Computed values

DD-RSH-CAM predicts that a Pt dopant on a Ge site in triclinic Ge4Se3S (P-1, triclinic) (ordered alloy, 2i site coordinated by 1 S and 2 Se, mean distance 2.53 Å) (remark: a charge may not be stable) has a zero-phonon line for hole capture in charge state -1 of 0.77 eV and a lattice relaxation energy for hole capture by the -1 charge state of 0.52 eV.
r2SCAN with HSE06 band edges predicts that an Ir dopant on a Ta site in ferroelectric strontium bismuth tantalate has a zero-phonon line for hole capture in charge state -1 of 2.13 eV, a lattice relaxation energy for hole capture by the -1 charge state of 0.77 eV, a mean energy of the phonons coupled to hole capture by a centre of charge -1 of 69 meV, a lower bound on the electron–phonon coupling strength (Huang–Rhys S) for hole capture at defect charge -1 of 11.2, a classical barrier height Eb for nonradiative h⁺ capture at q = -1 of 0.60 eV and a PL FWHM (300 K, hole capture, initial charge -1) of 0.58 eV.
HSE06 predicts that a Pt interstitial defect in monoclinic ScAl7N8 (Cm, monoclinic) (atomically ordered alloy) (remark: a lower state may be missing; not converged with the cell's size; this method missed its lab check on levels) has a ZPL energy for electron capture by the +1 charge state of 3.97 eV, a Franck–Condon shift for electron capture at charge +1 of 0.92 eV, an average phonon energy ⟨ħω⟩ for electron trapping at a defect of charge +1 of 69 meV, a classical barrier for nonradiative electron capture in the +1 charge state of 2.53 eV, an emission peak energy for radiative electron capture in charge state +1 of 3.05 eV and a full width at half maximum of the emission band at 300 K for electron capture at charge +1 of 0.63 eV.
DD-RSH-CAM predicts that a P dopant on a F site in fluorite calcium fluoride has a zero-phonon line for hole capture in charge state +1 of 7.77 eV, a lattice relaxation energy for hole capture by the +1 charge state of 3.26 eV, a mean energy of the phonons coupled to hole capture by a centre of charge +1 of 34 meV, a lower bound on the electron–phonon coupling strength (Huang–Rhys S) for hole capture at defect charge +1 of 95.7, a classical barrier height Eb for nonradiative h⁺ capture at q = +1 of 1.57 eV and an emission maximum assuming radiative hole capture by a center of charge +1 of 4.52 eV.
r2SCAN with HSE06 band edges predicts that interstitial P in Zn4SeS3 (P-43m) (an ordered alloy) (remark: a lower state may be missing) has a ZPL energy for electron capture by the +1 charge state of 2.07 eV and a Franck–Condon shift for electron capture at charge +1 of 1.99 eV.
DD-RSH-CAM predicts that a Li dopant on a La site in rhombohedral perovskite LAO (remark: a charge may not be stable) has a ZPL energy for electron capture by the -1 charge state of 4.83 eV, a Franck–Condon shift for electron capture at charge -1 of 1.30 eV, an average phonon energy ⟨ħω⟩ for electron trapping at a defect of charge -1 of 66 meV, a classical barrier for nonradiative electron capture in the -1 charge state of 2.39 eV, an emission peak energy for radiative electron capture in charge state -1 of 3.53 eV and a full width at half maximum of the emission band at 300 K for electron capture at charge -1 of 0.75 eV.
HSE06 predicts that a Pt interstitial defect in zinc blende aluminum phosphide (F-43m, cubic) (remark: a lower state may be missing; this method missed its lab check on levels) has a ZPL energy for electron capture by the +1 charge state of 1.78 eV, a Franck–Condon shift for electron capture at charge +1 of 0.29 eV, an average phonon energy ⟨ħω⟩ for electron trapping at a defect of charge +1 of 39 meV, a classical barrier for nonradiative electron capture in the +1 charge state of 1.88 eV, an emission peak energy for radiative electron capture in charge state +1 of 1.49 eV and a full width at half maximum of the emission band at 300 K for electron capture at charge +1 of 0.32 eV.
HSE06 gives a Pd interstitial defect in orthorhombic tantalum(V) nitride (remark: a lower state may be missing; a charge may not be stable; this method missed its lab check on levels) a zero-phonon line for hole capture in charge state +1 of 1.33 eV, a lattice relaxation energy for hole capture by the +1 charge state of 0.83 eV, a mean energy of the phonons coupled to hole capture by a centre of charge +1 of 48 meV, a lower bound on the electron–phonon coupling strength (Huang–Rhys S) for hole capture at defect charge +1 of 17.2 and a classical barrier height Eb for nonradiative h⁺ capture at q = +1 of 0.08 eV.
r2SCAN+rVV10 with HSE06 band edges gives a Ru interstitial defect in rhombohedral bismuth telluride (R-3m, rhombohedral) (remark: a lower state may be missing; a charge may not be stable; this method missed its lab check on levels) a zero-phonon line for hole capture in charge state +1 of 0.54 eV, a lattice relaxation energy for hole capture by the +1 charge state of 0.08 eV and a PL FWHM (300 K, hole capture, initial charge +1) of 0.15 eV.
r2SCAN with HSE06 band edges gives a P dopant on an Al site in luzonite Ga3AlAs4 (P-43m, cubic) (atomically ordered alloy) a ZPL energy for electron capture by the +2 charge state of 0.96 eV, a Franck–Condon shift for electron capture at charge +2 of 0.20 eV, an average phonon energy ⟨ħω⟩ for electron trapping at a defect of charge +2 of 23 meV, a HR factor S, lower limit (e⁻ capture, charge state +2) of 8.7, a classical barrier for nonradiative electron capture in the +2 charge state of 0.70 eV and a full width at half maximum of the emission band at 300 K for electron capture at charge +2 of 0.25 eV.
HSE06 gives Pb on Hf's site in HfSiO4 (I41/amd) (remark: a charge may not be stable) a zero-phonon line for hole capture in charge state -1 of 3.65 eV, a lattice relaxation energy for hole capture by the -1 charge state of 1.10 eV, a mean energy of the phonons coupled to hole capture by a centre of charge -1 of 80 meV, a lower bound on the electron–phonon coupling strength (Huang–Rhys S) for hole capture at defect charge -1 of 13.7, a classical barrier height Eb for nonradiative h⁺ capture at q = -1 of 1.47 eV and an emission maximum assuming radiative hole capture by a center of charge -1 of 2.55 eV.
r2SCAN+rVV10 with HSE06 band edges predicts that a B dopant on a Te site in rhombohedral Bi3SbTe6 (R-3m, rhombohedral) (chemically ordered alloy, 3a site, 6 Bi neighbors, mean bond length 3.26 Å) (remark: an unsure finite-size correction; this method missed its lab check on levels) has a ZPL energy for electron capture by the +5 charge state of 0.36 eV.
HSE06 predicts that an Au dopant on an Al site in cubic Al4Sb3As (P-43m, cubic) (atomically ordered alloy) has a zero-phonon line for hole capture in charge state -2 of 0.89 eV, a lattice relaxation energy for hole capture by the -2 charge state of 0.12 eV, a mean energy of the phonons coupled to hole capture by a centre of charge -2 of 27 meV, a lower bound on the electron–phonon coupling strength (Huang–Rhys S) for hole capture at defect charge -2 of 4.5, a classical barrier height Eb for nonradiative h⁺ capture at q = -2 of 1.23 eV and an emission maximum assuming radiative hole capture by a center of charge -2 of 0.77 eV.
HSE06 predicts that a B dopant on a Sb site in tetragonal Al2SbAs (P-4m2, tetragonal) (atomically ordered alloy) (remark: not converged with the cell's size; may be too deep) has a ZPL energy for electron capture by the -1 charge state of 0.82 eV, a Franck–Condon shift for electron capture at charge -1 of 0.33 eV, an average phonon energy ⟨ħω⟩ for electron trapping at a defect of charge -1 of 43 meV, a HR factor S, lower limit (e⁻ capture, charge state -1) of 7.9, a classical barrier for nonradiative electron capture in the -1 charge state of 0.18 eV and an emission peak energy for radiative electron capture in charge state -1 of 0.49 eV.
r2SCAN+rVV10 with HSE06 band edges gives interstitial Cr in orthorhombic Sb2Se3 (Pnma) (remark: a lower state may be missing) a zero-phonon line for hole capture in charge state +2 of 0.85 eV, a lattice relaxation energy for hole capture by the +2 charge state of 0.42 eV, a mean energy of the phonons coupled to hole capture by a centre of charge +2 of 15 meV, a lower bound on the electron–phonon coupling strength (Huang–Rhys S) for hole capture at defect charge +2 of 27.6, a classical barrier height Eb for nonradiative h⁺ capture at q = +2 of 0.11 eV and a PL FWHM (300 K, hole capture, initial charge +2) of 0.35 eV.
HSE06 gives Pd on Zr's site in HfZrO4 (Cmmm) (remark: a charge may not be stable) a ZPL energy for electron capture by the -1 charge state of 2.90 eV, a Franck–Condon shift for electron capture at charge -1 of 1.35 eV, an average phonon energy ⟨ħω⟩ for electron trapping at a defect of charge -1 of 74 meV, a HR factor S, lower limit (e⁻ capture, charge state -1) of 18.3, a classical barrier for nonradiative electron capture in the -1 charge state of 0.44 eV and an emission peak energy for radiative electron capture in charge state -1 of 1.54 eV.